{"compound": "beta-Si3N4", "space_group": "No. 176", "system": "O(i) center, charge -1, spin 1/2, about Cs symmetry, nucleus: N with 3 Si at 1.74 to 1.75 Å, 2.5 Å from the atom with the most spin", "method": "PBEsol on HSE06 geometries", "remark": "this charge is never the stable one", "isotropic ¹⁴N hyperfine coupling a [MHz]": 5.00, "axial ¹⁴N hyperfine coupling b (A∥ = a + 2b) [MHz]": 4.37, "quadrupole coupling eQVzz/h of ¹⁴N [MHz]": -2.05, "net spin on the atom (in its Voronoi cell) [electrons]": 0.078}
{"compound": "wurtzite GaN", "system": "O(N)–Vac(Ga) center, charge -1, spin 1/2, about C1 symmetry, nucleus: N with 4 Ga at 1.95 to 1.96 Å, 2.98 Å from the atom with the most spin", "method": "DD-PBE0 on HSE06 geometries", "isotropic ¹⁴N hyperfine coupling a [MHz]": 3.83, "axial ¹⁴N hyperfine coupling b (A∥ = a + 2b) [MHz]": 2.22, "quadrupole coupling eQVzz/h of ¹⁴N [MHz]": 0.09, "net spin on the atom (in its Voronoi cell) [electrons]": 0.038}